Calculated properties

RbAgPtF6 [P312]; PBEsol; enthalpy of formation: -1.7 eV per atom
orthorhombic IrIn2BiO8 [Cmmm, orthorhombic]; r2SCAN; enthalpy of formation: -1.3 eV per atom
orthorhombic GaAlBi2 [Ama2, orthorhombic]; PBEsol; enthalpy of formation: 0.1 eV per atom
monoclinic C10H4Br2N4S4 [P21/c, monoclinic]; r2SCAN+D3(BJ); enthalpy of formation: 0.1 eV per atom
tetragonal CsKNa2Mg4As4 [I4mm, tetragonal]; PET-OMAD-S (machine-learned potential); enthalpy of formation: -0.6 eV per atom
Fe5Co2Pt2Ni [P4mm]; r2SCAN (remark: doubtful: it includes the strain energy of another functional's geometry); enthalpy of formation: -0.2 eV per atom
orthorhombic Hf4FeCu3 [Pmmm, orthorhombic]; mBEEF (remark: doubtful: it includes the strain energy of another functional's geometry); enthalpy of formation: -0.2 eV per atom
rhombohedral Y2Ti2Rh3 [R-3m, rhombohedral]; PBEsol; enthalpy of formation: -0.7 eV per atom
orthorhombic V2MnGa [Ama2, orthorhombic]; r2SCAN; enthalpy of formation: -0.2 eV per atom
monoclinic Cd3Hg3Se5Te [C2/m, monoclinic]; MS1 (remark: doubtful: it includes the strain energy of another functional's geometry); enthalpy of formation: -0.2 eV per atom
RuSb4 [C2221]; SevenNet-l3i5 (machine-learned potential); enthalpy of formation: -0.1 eV per atom
triclinic C16H4I4N4 [P-1, triclinic]; rVV10; enthalpy of formation: 0.1 eV per atom